Calculated properties

| Compound | Space group | Functional | Remark | Enthalpy of mixing ΔH$_{mix}$ from the Fm-3m end members BaSe and PbSe [meV atom⁻¹] |
|---|---|---|---|---|
| cubic Ba3 Pb1 Se4 | Pm-3m | hybrid DFT (HSE06) | doubtful: it includes the strain energy of another functional's geometry | 32.90 |